1. In2Pd3MgLi2 (Immm), no spin: r2SCAN+rVV10 ΔEf -0.57 eV atom⁻¹
2. CdBiO2Br (Amm2): r2SCAN+rVV10 D_calc 7.24 g/cm³, energy relative to competing phases 14 meV/atom, energy of cohesion 3.48 eV atom⁻¹